First-principles data

bond scission of adsorbed CH3CHC that gives CH2CHC* and H* on platinum (111) | RPBE//rev-vdW-DF2 | energy barrier for the surface reaction from the adsorbed initial state 1.02 eV
AlH(CH3)2 adsorbate on the Al termination of RuAl(100) with an existing CH3 adlayer (6.5 CH3 nm⁻²), 1.07 nm² cell | optB88-vdW//rev-vdW-DF2 (remark: the same calculation in rev-vdW-DF2 missed its lab check on clean surfaces) | ΔE_ads (negative for stable adsorption) -1.18 eV | weakening of adsorption relative to the clean surface (positive if weaker) 0.79 eV
gaseous RuF3, name: ruthenium trifluoride | G0W0@ωB97X-D3(BJ)//ωB97X-D3(BJ) (remark: not checked against measurements) | binding energy of occupied level 7, counted from the highest, with levels of like energy grouped 14.6 eV | binding energy of occupied level 8, counted from the highest, with levels of like energy grouped 15.0 eV | binding energy of occupied level 9, counted from the highest, with levels of like energy grouped 15.3 eV | binding energy of occupied level 10, counted from the highest, with levels of like energy grouped 15.4 eV | binding energy of occupied level 11, counted from the highest, with levels of like energy grouped 16.0 eV | binding energy of occupied level 12, counted from the highest, with levels of like energy grouped 16.8 eV
beta-Ga2O3 (C2/m), P on O's site, on the O site with 3 Ga neighbours at a mean 1.91 Å, net spin 0 μB at charge +3 and 1 μB at charge +2, in a metastable form at charge +3 | HISS (remark: it has rearranged away from the named sites; one charge is never the lowest (negative U); one vibration describes it poorly; the host also self-traps holes; such values missed their lab check) | full width at half maximum of the emission band at 0 K for hole capture at charge +2 0.40 eV
pristine NiAl(110), ordered monolayer of the carboxylic acid C12H22O2 (R-COOH → RCOO* + ½ H2, R = undec-10-enyl), 4.33 molecules per nm², 1 per cell | rev-vdW-DF2 (remark: this kind of calculation missed its lab check; such tilts were far too large) | tail tilt angle θ from the surface normal 39 °
Cl diffusion along the coincidence interface of Ir(111) with N-terminated wurtzite AlN(000-1), matched at 4:3 surface cells, rotated by 30°, AlN strained by 1% and 1% | PBEsol (remark: the same calculation in r2SCAN missed its lab check; an idealized interface) | segregation energy from the Ir lattice interior, most stable bulk site as reference (negative = stable segregation) -2.90 eV
H interstitial near the SiO2/4H-SiC(1-100) interface, 1.7 Å into the amorphous SiO2 from interface 1, bonded to 1 O at charge +1, bonded to 1 O at charge -1 | TASK (remark: one site in one model; shallow levels aren't counted; its rebonding leaves an atom further out short of a bond; involves a charge that breaks a bond of the interface's own; the H stays a proton, with its electrons on the stack's own atoms) | favoured charge state with the Fermi energy at the 4H-SiC VBM 1 e | lowest-formation-energy charge state at the 4H-SiC conduction band minimum -1 e
a single Ir adatom on Ti(0001) under 3% of biaxial tension | transition-state theory on PBEsol (remark: not checked against measurements; the prefactor is assumed, and may be tenfold off) | rate per path of the adatom exchange mechanism with a surface-layer atom at 25 °C 0.00085 s⁻¹
gaseous (CH2SiH2)2, name: 1,3-disilacyclobutane | binary-encounter-Bethe (BEB) theory on G0W0 levels//ωB97X-D3(BJ) (remark: not checked against measurements) | total ionization cross section at an incident electron energy of 12 eV 0.527 Å² | total ionization cross section at an incident electron energy of 15 eV 2.40 Å² | total ionization cross section at an incident electron energy of 20 eV 5.98 Å² | total ionization cross section at an incident electron energy of 30 eV 10.7 Å² | total ionization cross section at an incident electron energy of 50 eV 13.9 Å² | total ionization cross section at an incident electron energy of 70 eV 14.1 Å²
H/Si(100)-(2×1) at 1 ML coverage (one H on each dimerized Si), band of the C-H stretch of CH2 bonded to C and N (the 2nd highest in wavenumber of 4 such; 3 modes per cell) at the reacting site after the step Si-H* + Hf(NEt2)4 → Si-Hf(NEt2)3* + HNEt2, 1.2 nm² cell | PBEsol (remark: not checked against measurements; the product may have lower forms; rough, from few k-points) | IR band intensity per simulation cell (sum over both field directions parallel to the surface) 170 km/mol
(101) surface of α-cristobalite SiO2 with 4.9 Q³ silanols/nm², band of the C-C stretch of CH bonded to two C and Mg (mixed with the bend of CH bonded to two C and Mg; the higher in wavenumber of 2 such; 2 modes per cell) at the reacting site after the step O-SiMe3* + MgCp2 → O-Mg(C5H5)* + Si(C5H5)Me3 (earlier: SiMe3(NMe2) binds at O-H and loses NMe2 as HNMe2), 1.6 nm² cell | rev-vdW-DF2 (remark: such values missed their lab check in r2SCAN+rVV10; the product may have lower forms) | harmonic freq. (intensity-weighted avg.) 1344 cm⁻¹
anatase TiO2, N-on-O substitution, net spin 0 μB at charge +5 and 1 μB at charge +4 | HISS (remark: it has rearranged away from the named sites; one charge is never the lowest (negative U); an unsure charge correction) | mass-weighted structural difference ΔQ = (Σ mi ΔR_i²)^½ between charge states +5 and +4 2.78 amu^½ Å | largest shift in atomic position between the relaxed +5 and +4 charge states 0.31 Å
gaseous Si(OMe)3(acac), name: (acetylacetonato)trimethoxysilane | binary-encounter-Bethe (BEB) theory on Hartree-Fock orbitals with an ωB97M-V threshold (remark: not checked against measurements) | total ionization cross section at an incident electron energy of 10 eV 0.134 Å² | total ionization cross section at an incident electron energy of 12 eV 0.560 Å² | total ionization cross section at an incident electron energy of 15 eV 2.35 Å² | total ionization cross section at an incident electron energy of 20 eV 7.57 Å² | total ionization cross section at an incident electron energy of 30 eV 16.8 Å² | total ionization cross section at an incident electron energy of 50 eV 25.5 Å²
the reaction Al(Cp)* → Al* + (Cp)* on Al-terminated Ni2Al3(10-11) | optB88-vdW//rev-vdW-DF2 (remark: the same calculation in rev-vdW-DF2 missed its lab check) | energy barrier for the surface reaction from the adsorbed initial state 0.22 eV | apparent activation barrier, referenced to the gas-phase reactant -1.47 eV
the reaction Ir(CH2CHCH2)3* → Ir(CH2CHCH2)2(CH2CCH2)* + H* on Ir(111) precovered with 5.0 CH3C per nm², 1.61 nm² cell | RPBE//rev-vdW-DF2 (remark: this method puts whole depositions too far uphill) | energy change of the surface reaction, each species adsorbed on its own -0.12 eV
bare Rh(111) substrate, ordered monolayer of the carboxylic acid C13H23F3O2 (R-COOH → RCOO* + ½ H2, R = 12,12,12-trifluorododecyl), 4.6 molecules per nm², 2 per cell | rev-vdW-DF2 | gauche defect count of the molecular tails 0 per cell | mean molecule–substrate bond count 2 per molecule | mean bond length between adsorbate O and surface Rh 2.08 Å
Ti(CH3)Cl2(ads) → Ti(CH3)Cl(ads) + Cl(ads) on Ti5Si3(0001) with mixed Si/Ti termination | harmonic transition-state theory on rev-vdW-DF2 (remark: this method missed its lab check on barriers; the program warned about an electronic state) | log10(k1/s⁻¹), forward step, T = 200 °C 8.5 | log10(k1/s⁻¹), forward step, T = 300 °C 9.2 | log10(k1/s⁻¹), forward step, T = 400 °C 9.7 | log10(k_rev/s⁻¹) at 300 °C, per site at unit coverages 4.7
B on Si's site with added H near the interface of Si4O5N2 on Si(001), 1.1 Å into the Si from interface 1 | HSE06 (remark: one site in one model; this method missed its lab check) | Fermi-contact term A_iso for Si-29, atom of highest spin density, q = +1 -287.1 MHz
amorphous In-Ga-O with In:Ga = 1:5, Ga atom (neighbours O at 1.82, 1.82, 1.84 and 1.89 Å; nearest metal Ga at 3.15 Å), defect-free, quenched sample 6 | LAK ΔSCF on r2SCAN geometries (remark: not checked against measurements; a learned potential made the glass) | core-electron binding energy shift ΔCEBE of Ga 2p from the Ga mean in the defect-free film 0.12 eV
α-Al2O3 (R-3c), C on Al's site next to Y on Al's site, charge -1 | r²SCAN (remark: such values missed their lab check) | initial-state O 1s core-level binding energy shift relative to the pristine crystal for an atom 2.9 Å from the defect center -1.75 eV | initial-state O 1s core-level binding energy shift relative to the pristine crystal for an atom 3.1 Å from the defect center -0.47 eV | initial-state O 1s core-level binding energy shift relative to the pristine crystal for an atom 3.3 Å from the defect center -0.66 eV | mean initial-state O 1s binding energy shift of 2 atoms at 3.4 Å from the defect centre, relative to the pristine crystal -0.46 eV | initial-state O 1s core-level binding energy shift relative to the pristine crystal for an atom 3.8 Å from the defect center -0.50 eV | initial-state O 1s core-level binding energy shift relative to the pristine crystal for an atom 3.9 Å from the defect center -0.63 eV
amorphous In-Ga-Zn oxide (In:Ga:Zn = 4:2:3), O atom (bonded to 3 In and 1 Zn; 2.79 Å from the defect) at an O vacancy with one H 3.4 Å away (charge -1; as H on metal; the missing O was bonded to 1 In, 1 Ga and 2 Zn; the metals nearest to the vacant site are In at 1.4 Å, In at 2.1 Å, In at 2.1 Å, Zn at 3.0 Å and Ga at 3.4 Å) | r²SCAN (remark: such values missed their lab check; a learned potential made the glass; metals trap two of the electrons, and in HSE06 such forms are almost never as stable as charge +1) | ¹⁷O C_Q 3.88 MHz | asymmetry parameter η of the electric field gradient tensor 0.47
free-standing wz-AlN(10-10) (bulk space group P6_3mc, thickness of 6 cation layers), 3×2 cell, bare, doped with 1 Y for Al per 92 Å² cell, dopants in the second cation layer | r2SCAN on r2SCAN+rVV10 geometries (remark: the same calculation in r2SCAN+rVV10 missed its lab check) | segregation energy ΔE_seg (zero for Y at the film centre, negative = more stable) -0.385 eV per Y
amorphous HfO2 on amorphous InGaZnO4, Ga atom (bonded to 4 O at 1.82 to 1.92 Å; 3.4 Å from the defect's centre; 4.1 Å into the amorphous InGaZnO4 from the interface) at an O vacancy (charge +2; 2.4 Å into the amorphous InGaZnO4 from the interface) in a stack | HSE06 ΔSCF (remark: atoms' shifts narrowly missed their lab check; one small model of the interface; includes a wider rearrangement of the stack; atoms move off their sites) | Ga 2p CLS vs. mean BE inside defect-free a-InGaZnO4 0.54 eV
amorphous MgSiO3 network, reaction Mg-O + NH3 → Mg-NH2 + H-O of one molecule with one Mg-O bond, at one 1.91 Å bond picked for a low transition state, with the attacked Mg bonded to 5 O, and the leaving O to 1 Si and 2 Mg at angles of 88° and 170° to the bond | r2SCAN on r2SCAN+rVV10 geometries (remark: not checked against measurements; a learned potential made the glass; other bonds change too; the search is unsure in glasses with a metal) | energy of the pre-reaction complex relative to the gas-phase molecule and the bare glass -0.94 eV
SiBr4* → SiBr3* + Br* on Si-terminated Mo3Si(110) with 11.8 Si/nm² preadsorbed, 1.35 nm² cell | RPBE//rev-vdW-DF2 (remark: not checked against measurements; the surface itself rearranges) | energy change of the surface reaction, each species adsorbed on its own -0.96 eV
V_Se in the near-interface region of amorphous Al2O3 on a WSe2 monolayer, 1.5 Å into the monolayer WSe2 from interface 2, at a site bonded to 3 W | HSE06+D3(BJ) (remark: one site in one model; not converged with the cell's size; this method missed its lab check) | effective Hubbard correlation energy U of the defect at charge -1 0.54 eV
zircon-type HfSiO4, complex of a P-on-Si substitution and a missing Hf atom, charge 0, spin 1/2, about C1 symmetry, nucleus: Hf with 8 O at 2.10 to 2.27 Å, 4.55 Å from the atom with the most spin | HSE06 (remark: this charge is never the stable one; the isotropic part lacks core polarization) | smallest-magnitude principal value of the ¹⁷⁷Hf hyperfine tensor -1.33 MHz | ¹⁷⁷Hf A-tensor eigenvalue of intermediate magnitude -1.39 MHz | ¹⁷⁷Hf principal hyperfine coupling constant (largest in magnitude) -1.51 MHz
MFM capacitor at V = 0 (film: Pca21 ZrO2 (001), both electrodes: W (110)), 8 cation planes thick, bcc W strained to fit the film, abrupt single-domain model, polarization counted from cubic fluorite, with 1/2 O added for each outermost cation at its top interface, at the bottom electrode | LDA on r2SCAN+rVV10 geometries (remark: the same calculation in r2SCAN+rVV10 missed its lab check; includes any change in the interface's bonding) | ferroelectric modulation of the electron barrier height (polarisation away from minus towards the electrode) -0.34 eV
hexagonal GaN, W-on-Ga substitution, charge +1, spin 1, about C3v symmetry, nucleus: Ga with 4 N at 1.93 to 1.98 Å, 3.24 Å from the atom with the most spin, mean of 6 alike | PBEsol on HSE06 geometries | CQ(⁶⁹Ga) 13.6 MHz | net spin within the atom's Voronoi cell 0.017 electrons
gas-phase dissociation Pt(NH2)(acac)⁻ → Pt(acac)⁻ + NH2, acac: acetylacetonato | ωB97M-V//ωB97X-D3(BJ) (remark: not checked against measurements) | energy of dissociation at 0 K 3.52 eV
amorphous In-Ga-Zn oxide (In:Ga:Zn = 1:1:4), H atom (neighbours Zn at 1.73 Å (which has 3 O), In at 1.94 Å (5 O); nearest O at 2.70 and 2.75 Å) at an O vacancy holding one H (charge 0; as H on metal; the missing O was bonded to 1 In and 2 Zn; nearest metals Zn at 1.6 Å, In at 2.1 Å, In at 2.5 Å, Ga at 3.0 Å and Zn at 3.0 Å) | LAK on r2SCAN geometries (remark: not checked against measurements; a learned potential made the glass; this form is never the stable one in HSE06) | one-third of the trace of the ¹H hyperfine tensor 112 MHz | smallest-magnitude principal value of the ¹H hyperfine tensor 109 MHz | A_mid(¹H) (hyperfine principal value of intermediate magnitude) 111 MHz | strongest principal hyperfine coupling to the hydrogen-1 nucleus 118 MHz
a-InGaZnO4 terminated by OH at an areal density of 6.9 nm⁻², band of the bend of OH bonded to two Zn (mixed with the twist of SiH2 bonded to two O; torsion of OH bonded to Si; the higher in wavenumber of 2 such; one mode per cell) at the reacting site after the step O-SiH3* + H2O → O-SiH2(OH)* + H2 (earlier: SiH3(NiPr2) binds at O-H and loses NiPr2 as HNiPr2), 1.2 nm² cell | rev-vdW-DF2 (remark: such values missed their lab check in r2SCAN+rVV10; one small patch, and a learned potential made the glass; the product may have lower forms) | harmonic wavenumber 781 cm⁻¹